First-principles data

r2SCAN run on amorphous oxide with a metal composition of In:Ga:Zn = 2:1:1, O atom (bonded to 2 In, 1 Ga and 1 Zn; 3.26 Å from the defect) at interstitial H (charge -1; as H on metal; nearest metals Zn at 1.7 Å, In at 1.9 Å, In at 2.6 Å, Zn at 2.7 Å and In at 3.0 Å) (remark: such values missed their lab check; a learned potential made the glass; usually not the lowest form at this charge; the sign means little, as η is near 1) finished: ¹⁷O quadrupole coupling constant (C_Q) = -0.65 MHz, quadrupolar asymmetry parameter η_Q = 0.91
DD-r2SCAN + one-dimensional multiphonon theory with HSE06 coupling run on baddeleyite-type hafnium(IV) oxide, F interstitial, total magnetic moment 2 μB for q = +1 and 1 μB for q = 0, metastable configuration at q = 0 (remark: the same atoms are lower as another defect; the host also self-traps holes; from an extrapolated curve; near or past the s-wave limit, so it only shows fast capture; such values missed their lab check badly, and real capture can be far faster) finished: hole-capture cross section of the 0 charge state at 300 K, direct multiphonon process = 3.2e-14 cm²
r2SCAN run on orthorhombic strontium bismuth tantalum oxide (Cmc2_1), Sr-site Ca finished: calcium Bader net charge at a total defect charge of 0 = 1.63 e
PBE0-D3(BJ) run on gas-phase reaction Zr(NH2)3(NMe2) → Zr(NH2)3 + NMe2 finished: reactant Zr-N distance to the leaving group = 2.029 Å, total Mayer-Wiberg bond order to the leaving ligand = 1.00, relaxed force constant of the bond that breaks = 286 N/m, Bader charge of the leaving ligand in the reactant = -0.57 e, D_e (frozen fragment geometries) = 390 kJ mol⁻¹
HISS run on one added water molecule (whole or as two hydroxyls) in amorphous In-Zn oxide (In:Zn = 1:2), at a site beside a void where it rests at charge 0 as two hydroxyls, with O bonded to Zn at 1.99 Å, Zn at 2.14 Å, In at 2.27 Å, and O bonded to Zn at 2.09 Å, In at 2.17 Å, Fermi level at the conduction band minimum, against water vapour (remark: a learned potential made the glass; not checked against measurements, and a related check on crystals missed; without dispersion; one site in one model) finished: E_f (q = 0) = -1.79 eV
ωB97M-V/C-PCM//B3LYP-D4 run on Si cluster model SiH2(SiH3)-H undergoing Si-H oxidation by peroxyacetic acid in water, extra explicit H2O: 3, etchant: 1 mol/L, reaction type: multistep oxidation (remark: this method missed its lab check; the change with temperature is unreliable) finished: log10 k (Eyring, per bond, k in s⁻¹, 80 °C, 1 M etchant) = -11.1
transition-state theory on optB88-vdW//r2SCAN+rVV10 run on a-Al2O3 with an OH site density of 7.2 sites/nm², reaction O-H* + Mo(NtBu)2(NMe2)2 → O-Mo(NtBu)2(NMe2)* + HNMe2 (Mo(NtBu)2(NMe2)2 = bis(tert-butylimido)bis(dimethylamido)molybdenum) at a full inhibitor layer of (dimethylamino)trimethylsilane (bound by SiMe3(NMe2) + H* → SiC3H9* + C2H7N; 2.7 per nm²), in-plane cell area 1.11 nm², pressure of the gas 10 Pa (remark: not checked against measurements; crowded by its periodic images; one patch of a glass that a learned potential made; the slab has a lower form; with estimated vibrations) finished: lg(k/s⁻¹) for the reaction starting from the adsorbed state, 250 °C = -17.4
r2SCAN run on non-crystalline In-Ga oxide of metal composition In:Ga = 1:5, Ga atom (bonded to 5 O; 3.59 Å from the defect) at interstitial H (charge +1; as a hydroxyl; nearest metals Ga at 2.3 Å, Ga at 2.6 Å, Ga at 2.6 Å, Ga at 2.7 Å and Ga at 2.9 Å) (remark: not checked against measurements; a learned potential made the glass; without the cell's charged background, about 0.2 eV higher per unit of positive charge; with the core hole its sign may differ) finished: initial-state contribution to the Ga 1s binding energy shift from the average over Ga atoms in the defect-free film = 0.13 eV, initial-state contribution to the Ga 1s binding energy shift, referenced to the same atom with no defect present = 0.05 eV
r2SCAN ΔSCF on r2SCAN+rVV10 geometries run on bare Ru(0001), C atom (bonded to H, 2 C and Mo; one of 5 alike) of intact adsorbed Mo(C6H6)2, coverage 0.99 per nm² (remark: its lab check passed, but had no case like this; partly dissociated, with a bond stretched by over 18%; at best metastable, as a reacted form is lower) finished: C 1s core-level binding energy (CLBE, Fermi-level reference, aligned to one measured peak) = 284.61 eV
ωB97X-D3(BJ) run on gas-phase insertion reaction of SiCl2 with SiH2I2 giving SiHCl2SiHI2 finished: first reactant's reacting Si–H bond length = 1.48 Å, Mayer bond order of the reacting Si-H bond in the first reactant = 0.94, Hirshfeld charge of Si in the first reactant = 0.24 e
r2SCAN run on interstitial O at the asymmetric 52.2° grain boundary (3 -4 0)/(2 -11 10) (Σ75) in fcc Cu, site ranked 2 of 96 from the most stable by a learned potential, 1.04 solute atoms per nm² finished: shortest O–Cu interatomic distance = 1.98 Å, QTAIM (Bader) atomic charge of the O solute = -1.11 e, V_Voronoi(O solute) = 9.4 Å³
HSE06 run on O vacancy near the amorphous HfO2/amorphous In2O3 interface, 2.4 Å into the amorphous In2O3 from interface 1, total charge +2, reaction: H in the O vacancy + H on a nearby anion → the vacancy + H2 (remark: one path at one site in one model; an end point may not be fully relaxed; may include a change elsewhere in the stack; not checked against measurements) finished: barrier height for the reverse reaction = 0.26 eV
rev-vdW-DF2 with HSE06 band edges run on 4H-carborundum, C-site Au, substitution at the 2b Wyckoff site, 4-fold coordinated by silicon, mean distance 1.88 Å, chemical potentials set to those of the pure elements (remark: not converged with the cell's size; not checked against measurements) finished: ΔH_f (E_F = E_VBM + E_g/2) = 6.55 eV, preferred defect charge q with the electron chemical potential at mid-gap = 1 e
ωB97M-V//r2SCAN+rVV10 run on clean (10-10)-oriented AlN surface, reaction SiH4(g) → SiH3* + H* (dissociative adsorption; SiH3 goes to the Al atom and H to the N atom) at two top atoms that surface each other across a trough (bare Al and bare N), in-plane supercell area 1.23 nm² (remark: not checked against measurements) finished: adsorption energy prior to reaction, negative for binding = -0.57 eV, energy change on going from the separated reactants to the product = -1.54 eV
PBEsol at r2SCAN's lattice run on elemental silicon (Si), defect pair of C on a lattice site and the H interstitial, trigonal C_3v center, charge q = +1 finished: C–H bond length at the defect (64-site supercell) = 1.126 Å
HSE06 (relaxed in HSE06) run on low-density amorphous InGaZnO4 (4.75 g/cm³) with one O atom replaced by Cl, host O site with Ga/In/In/Zn neighbours originally at 1.88/2.10/2.22/2.48 Å, E_F at CB minimum, w.r.t. ½Cl2 and ½O2 (remark: a learned potential made the glass; not checked against measurements; one site in one model; may include the glass's own relaxation) finished: E_f (q = +1) = 1.95 eV
HSE06 on r2SCAN geometries run on amorphous In-Ga-Zn oxide (In:Ga:Zn = 4:2:3), Zn atom (bonded to 4 O; 2.40 Å from the defect) at interstitial H (charge +1; as a hydroxyl; nearest metals Zn at 2.4 Å, Zn at 2.5 Å, Zn at 2.6 Å, In at 2.8 Å and In at 3.6 Å) (remark: such values missed their lab check; a learned potential made the glass; includes a lasting rearrangement of the glass) finished: electric quadrupole interaction constant C_Q(⁶⁷Zn) = 23.1 MHz
ωB97M-V/SMD//B3LYP-D4 run on intermediate in the aqueous oxidation of the Si-Si bond of SiH2(OH)-Si(OH)3 (a cluster model of silicon) by peracetic acid, 3 further explicit waters, etchant at 1 mol/L, multistep oxidation; at this point: with the bond whole finished: Si–Si(leaving group) Wiberg bond index = 0.78, IAO net charge q(Si) of the central atom = 0.72 e, IAO charge on the leaving Si = 1.51 e
RPBE on rescaled r2SCAN geometries run on niobium monoarsenide (NbAs) (I4_1md), free-standing (100) slab, 1.21 nm thick,, 7 ML, T = 300 K, I ∥ [010] (remark: not checked against measurements; functionals differ widely on its moments; very sensitive to the Fermi level) finished: ballistic conductance per unit width G/W = 3.37 G₀/nm, area-specific ballistic conductance G_bal/A = 0.214 ×10¹⁵ S/m², ratio of ballistic conductance per cross-sectional area to that of the bulk = 3.99, conductivity normalised by its bulk value at the same constant τ = 1.68, majority-spin ballistic conductance fraction G_maj/(G_maj + G_min) = 47 %
rev-vdW-DF2 run on elementary step H2O* + F* → HF* + OH* on Rh(111) (remark: not checked against measurements) finished: ΔE of reaction with adsorbates at infinite separation = 0.18 eV
HSE06 run on alpha-quartz silicon(IV) oxide (P3_221), Si-site Nb, charge 0, spin 1/2, about C2 symmetry, nucleus: Si with 4 O at 1.61 Å, 3.22 Å from the atom with the most spin, mean of 2 alike finished: N↑ − N↓ in the atom's Voronoi cell = 0.002 electrons, integrated p spin density inside the atomic PAW sphere = 0.001 electrons, d-orbital spin population in the atom's PAW sphere = 0.001 electrons
TASK on r2SCAN geometries run on Si (Fd-3m) with C on 3.12% of the Si sites (1.5×10²¹ cm⁻³), periodic array of neutral dopants, at the undoped r2SCAN lattice, no spin-orbit coupling (remark: not checked against measurements) finished: CB group velocity divided by that of the pristine host, corrected for supercell folding and taken at the level one electron per impurity atom would reach = 0.95, unfolded conduction band (CB) weight at the Fermi level for an electron density equal to the dopant density = 90 %, projection of the conduction band onto C atoms at the Fermi energy for one electron per dopant atom = 3.6 %, percentage contribution of the replaced atom to the undoped conduction band, at the level it would fill to if each dopant gave one electron = 3.1 %
ωB97M-V//ωB97X-D3(BJ) (ωB97X-V for some structures) run on pre-reaction complex of the gas-phase oxidative addition Ru(C6H6) + CH3OH → RuH(C6H6)(CH3O), in the S = 1 spin state (remark: not checked against measurements) finished: enthalpy minus the summed enthalpies of the isolated reactants, all at 298 K = -57.9 kJ mol⁻¹
r2SCAN run on Al7ScN8 (Cm), Al-site Ga, chemically ordered alloy, 2a site, 4 N neighbors, mean bond length 1.91 Å (remark: this charge state isn't settled) finished: r_min(Ga–N), charge state q = +1 = 1.92 Å, magnitude of the Ga displacement from its lattice site for defect charge +1 = 0.06 Å